PBEsol+D3 predicts that SrGa2Se4 (Cccm) has a calculated smallest direct gap of 1.919 eV.

mBJ gives orthorhombic HfZr2GeO8 (#25) a calculated smallest direct gap of 2.238 eV.